## reaction Cu(hfac)(vtms)* → Cu(vtms)* + hfac* on Al-terminated θ-CuAl2(001), hfac: hexafluoroacetylacetonate, vtms: vinyltrimethylsilane, SiC5H12
harmonic transition-state theory on r²SCAN+rVV10//rev-vdW-DF2 results
remark: the same calculation in rev-vdW-DF2 missed its lab check on barriers; the surface itself rearranges; the barrier may be too low, as DFT didn't follow the whole path; it probably has a faster way to split
log10 of the site-normalized backward rate constant in s⁻¹ at unit coverages, 300 °C: 2.0

## isolated neutral Cl–Br diatomic system, zero of energy at infinitely separated atoms, lowest electronic state obtained
scalar-relativistic PBE0 results
remark: not checked against measurements
V(r = 0.2 Å): 11013.1 eV
V(r = 0.25 Å): 6748.7 eV
V(r = 0.3 Å): 4381.1 eV
V(r = 0.35 Å): 3004.7 eV
V(r = 0.4 Å): 2160.8 eV
V(r = 0.45 Å): 1594.6 eV

## gas-phase ion-pair formation e⁻ + SiF3(dmp) → SiF3⁻ + dmp⁺ (rearranged) + e⁻, dmp: 3-dimethylaminopropyl
ωB97M-V//ωB97X-D3(BJ) results
remark: not checked against measurements
thermodynamic threshold energy at 0 K: 6.89 eV

## the reaction CH3C* → CH3* + C* on Al/Rh-terminated RhAl(110)
RPBE//rev-vdW-DF2 results
remark: not checked against measurements
reaction energy with each species adsorbed separately: 1.54 eV

## gas-phase ion-pair formation e⁻ + BBr3(NCMe) → BBr3⁻ + MeCN⁺ + e⁻, NCMe: acetonitrile
CCSD(T)//ωB97X-D3(BJ) results
remark: not checked against measurements
thermodynamic threshold energy at 0 K: 11.68 eV

## Si(100)-(2×1) with two H atoms per dimer, one at each end, C atom (in C2H5; bonded to 2 H and C, and to Si of the surface) of reacted C2H4 (turned into C2H5 (with H from the slab, on Si)), at a coverage of 0.85/nm²
r²SCAN+rVV10 results
remark: other products may be lower
C-H bond distance: 1.10 Å
carbon–carbon bond length: 1.52 Å
length of the C-Si bond to the substrate: 1.89 Å
vertical distance above the highest heavy atom of the adsorbate-free surface: 1.8 Å

## gaseous CoF4⁺, septet, cation of: cobalt tetrafluoride
PBE0-D3(BJ)//ωB97X-D3(BJ) results
remark: a ground state's spin is unsure
electronic energy of the singlet relative to the septet: 0.37 eV

## MoO3(010) (α phase, bare surface), ligand transfer O* + CF4 → O-CF3* + F*, which hands F to a top Mo atom (originally bonded to 6 O), 1.29 nm² supercell
RPBE//r²SCAN+rVV10 results
remark: not checked against measurements; the slab may be too thin
pre-reaction adsorption energy, negative for a bound state: 0.29 eV
ΔE_rxn (separated reactants → product): 1.32 eV

## amorphous oxide with a metal composition of In:Ga:Zn = 1:1:4, O atom (bonded to 1 In, 1 Ga and 2 Zn; 3.44 Å from the defect) at an O vacancy (charge +2; the missing O was bonded to 2 Ga and 1 Zn; nearest metals Zn at 2.6 Å, Ga at 3.0 Å, Zn at 3.1 Å, Ga at 3.1 Å and In at 3.1 Å)
r²SCAN results
remark: such values missed their lab check; a learned potential made the glass; includes a lasting rearrangement of the glass
¹⁷O quadrupolar coupling constant C_Q: 3.75 MHz
EFG tensor asymmetry: 0.41

## gaseous SnH2(OMe)2⁻, doublet, anion of: dihydridodimethoxotin
ωB97X-D3(BJ) results
spin population on each methoxido ligand from Hirshfeld analysis: 0.16

## wurtzite Al0.75Sc0.25N alloyed with Lu at 4.17% of the cation sites, zero stress, one Al34Sc12Lu2N48 special quasirandom structure (SQS), single-domain
LDA results
remark: not checked against measurements
33 component of the piezoelectric stress tensor e: 2.52 C/m2
31 component of the piezoelectric stress tensor e: -0.78 C/m2
15 component of the piezoelectric stress tensor e: -0.30 C/m2
effective piezoelectric stress coefficient e31,f of a clamped film: -2.35 C/m2

## amorphous HfO2 with 6.7 OH per nm², reaction [CH3S]* + Hf(NMe2)4 → NMe2* + [CH3S]Hf(NMe2)3 (Hf(NMe2)4 = tetrakis(dimethylamido)hafnium) at a full inhibitor layer of methanethiol (bound by MeSH + OH* → CH3S* + H2O; 3.3 per nm²), less one molecule per cell,, 1.19 nm² cell
rev-vdW-DF2//r²SCAN+rVV10 results
remark: not checked against measurements; one patch of a glass that a learned potential made
ΔE_rxn (separated reactants → separated products): 0.22 eV

## copper (Cu) in Fm-3m, no. 225, N_i–N_i defect pair, 108 atoms in the defect-free supercell
PBEsol on rescaled r²SCAN geometries results
remark: not checked against measurements
binding energy of the lowest-energy configuration found (positive = attractive): 0.124 eV

## wurtzite AlN with Zn on 16.7% of the cation sites and Zr on 16.7% of the cation sites, (0001) film at +2% biaxial strain, one quasi-random Al32Zn8Zr8N48 cell, single domain
r²SCAN+rVV10 results
remark: not checked against measurements
elastic constant C11: 294 GPa
elastic constant C12: 126 GPa
elastic constant C13: 118 GPa
elastic constant C33: 224 GPa
elastic constant C44: 103 GPa

## gas-phase reaction Ta(CH3O)5 → Ta(CH3O)3(HCHO) + CH3OH
rev-vdW-DF2//PBE0-D3(BJ) results
remark: the same calculation in ωB97M-V missed its lab check on main-group barriers; the saddle lies below the separated products
ΔH‡(298 K), single step: 171.4 kJ mol⁻¹

## isolated neutral Ca–Ru diatomic system, zero of energy at infinitely separated atoms, lowest electronic state obtained
scalar-relativistic PBE0 results
remark: not checked against measurements
V(r = 0.25 Å): 9221.4 eV
V(r = 0.3 Å): 6140.2 eV
V(r = 0.35 Å): 4178.9 eV
V(r = 0.4 Å): 2901.8 eV
V(r = 0.45 Å): 2085.2 eV
V(r = 0.5 Å): 1536.9 eV

## reaction TaBr* → Ta* + Br* on N-terminated ε-TaN(10-11)
r²SCAN+rVV10//rev-vdW-DF2 results
remark: this method puts whole depositions too far uphill
reaction energy with each species adsorbed separately: 0.46 eV

## amorphous In-Ga-Zn oxide (In:Ga:Zn = 2:1:2), O atom (bonded to 3 In; 3.25 Å from the defect) at an O vacancy holding one H (charge -1; as H on metal; the missing O was bonded to 3 In and 1 Ga; nearest metals Ga at 1.6 Å, In at 2.2 Å, In at 2.4 Å, In at 2.5 Å and Ga at 3.4 Å)
r²SCAN results
remark: such values missed their lab check; a learned potential made the glass; the structure isn't a minimum in HSE06; it may ionize in a larger cell; metals trap two of the electrons, and in HSE06 such forms are almost never as stable as charge +1
¹⁷O quadrupolar coupling constant C_Q: 5.37 MHz
EFG tensor asymmetry: 0.56

## breakdown of CHCHO already adsorbed on ruthenium (10-15) into HCO* and CH*
harmonic transition-state theory on r²SCAN+rVV10//rev-vdW-DF2 results
remark: the same calculation in rev-vdW-DF2 missed its lab check on barriers
log10(kf/s⁻¹) at 200 °C: 3.9
log10(kf/s⁻¹) at 300 °C: 5.5
log10(kf/s⁻¹) at 400 °C: 6.7
log10 of the site-normalized backward rate constant in s⁻¹ at unit coverages, 300 °C: -0.6

## the transition state of the gas-phase reaction Ru(EtCp)(dmpd) + C6H5OH → Ru(OC6H5)(dmpd) + EtCpH, singlet path; second reactant: a molecular model of a phenolic hydroxyl; surface modeled: an oxidised carbon mask, or a resist; EtCpH: 1-ethylcyclopentadiene, dmpd: 2,4-dimethylpentadienyl
ωB97X-D3(BJ) results
magnitude of ν_imag: 1066 cm⁻¹
net Hirshfeld charge on the first reactant moiety: 0.18 e

## L12 scandium trialuminide in Pm-3m, no. 221, Au substitutional on Al
GGA-PBEsol results
remark: not checked against measurements
defect relaxation volume: 0.5 Å3
(dE_f/dε_∥)_min over orientations, (001) biaxial strain, tension positive: -28 meV/%
maximum dE_f/dε over defect orientations for biaxial tensile strain in the (001) plane: 8 meV/%
minimum ∂E_form/∂ε over orientations, uniaxial tension along [100] with lateral relaxation: -12 meV/%
highest slope of formation energy vs. tensile strain among defect orientations, uniaxial stress along [100]: 18 meV/%

## amorphous In2O3, O atom (bonded to 3 In at 2.11 to 2.14 Å), defect-free, quenched sample 1
HSE06 on r²SCAN geometries results
remark: such values missed their lab check; a learned potential made the glass
¹⁷O quadrupolar coupling constant C_Q: 5.04 MHz

## tungsten carbide (WC) in P-6m2, no. 187, WC-type, (0001)[1-100] shear, other stress components relaxed
RPBE results
shear component of the Cauchy stress at an imposed shear strain of 15.4%: 33.0 GPa
shear component of the Cauchy stress at an imposed shear strain of 17.5%: 32.0 GPa
shear component of the Cauchy stress at an imposed shear strain of 21%: 28.5 GPa

## zinc-blende SiGe, B in an interstitial position, chemically ordered alloy, total spin moment of 1 μ_B in the 0 charge state and 0 μ_B in the -1 charge state, with the -1 state in a metastable geometry
DD-r²SCAN results
remark: one charge is never the lowest (negative U); a lower electronic state was found; other motions may carry the capture; such barriers missed their lab check, and real ones can be far lower
ΔEb for h⁺ capture (Marcus), initial charge state -1: 0.43 eV